First-principles data

SrYMgTaO₆ (P2₁, monoclinic)
functional: r2SCAN
density: 6.49 g/cm³
energy above competing phases: 18 meV/atom
cohesive energy: 6.66 eV/atom

MgCrB₄ (Immm, orthorhombic)
functional: r2SCAN
density: 3.89 g/cm³
energy above competing phases: 29 meV/atom
cohesive energy: 5.25 eV/atom
states at Fermi level: 0.15 per eV per atom

double perovskite Ca₂FeTaO₆
functional: r2SCAN+U
density: 5.86 g/cm³
energy above competing phases: -22 meV/atom

La₃Pd₄Se (P4/mmm, tetragonal)
functional: r2SCAN
density: 8.06 g/cm³
energy above competing phases: 50 meV/atom
cohesive energy: 5.00 eV/atom
states at Fermi level: 0.47 per eV per atom

HfAl2Si (I4/mmm)
functional: r2SCAN
density: 6.66 g/cm³
energy above competing phases: 33 meV/atom
cohesive energy: 4.96 eV/atom
states at Fermi level: 0.36 per eV per atom

BiAs (R3c)
functional: r2SCAN+rVV10
density: 7.86 g/cm³
energy above competing phases: 66 meV/atom
cohesive energy: 2.78 eV/atom

PdCu₃Zn₂ (C2, monoclinic), spin polarization neglected
functional: r2SCAN
density: 9.32 g/cm³
cohesive energy: 3.33 eV/atom
states at Fermi level: 0.282 per eV per atom

KTa₃InSb₄ (P6/mmm, hexagonal)
functional: r2SCAN
density: 7.32 g/cm³
energy above competing phases: 93 meV/atom
cohesive energy: 4.34 eV/atom
states at Fermi level: 0.23 per eV per atom

Sc₂Si (Pnma, orthorhombic)
functional: r2SCAN
density: 3.20 g/cm³
energy above competing phases: 58 meV/atom
cohesive energy: 4.90 eV/atom
states at Fermi level: 0.46 per eV per atom

NaTa11B4Bi2 (I-4m2)
functional: r2SCAN
density: 13.84 g/cm³
energy above competing phases: 72 meV/atom
cohesive energy: 6.94 eV/atom
states at Fermi level: 0.37 per eV per atom

Zr₄As₂O₁₃ (C2, monoclinic)
functional: r2SCAN
density: 4.39 g/cm³
energy above competing phases: 164 meV/atom
cohesive energy: 6.15 eV/atom

Ca7Ag16PdTe16 (C2/m)
functional: HSEsol
density: 6.59 g/cm³
energy above competing phases: 35 meV/atom

ZrN (P6₃/mmc, hexagonal)
functional: r2SCAN
density: 7.23 g/cm³
energy above competing phases: -92 meV/atom
cohesive energy: 7.19 eV/atom
states at Fermi level: 0.10 per eV per atom
experiment: ZrN (B1, Fm-3m): density 7.3 g/cm³ (X-ray); ZrN (NaCl type, Fm-3m): cohesive energy 7.48 eV per atom

Mg₃Be₈Al₆Ge₂N₁₆ (P3̄m1, trigonal)
functional: r2SCAN
density: 3.51 g/cm³
energy above competing phases: 95 meV/atom
cohesive energy: 5.20 eV/atom

SrZn₃Te₄ (I4̄2m, tetragonal)
functional: r2SCAN
density: 4.93 g/cm³
energy above competing phases: 174 meV/atom
cohesive energy: 2.67 eV/atom

Cs₂PbHf₂O₆ (R3, rhombohedral)
functional: r2SCAN
density: 7.17 g/cm³
energy above competing phases: 35 meV/atom
cohesive energy: 5.79 eV/atom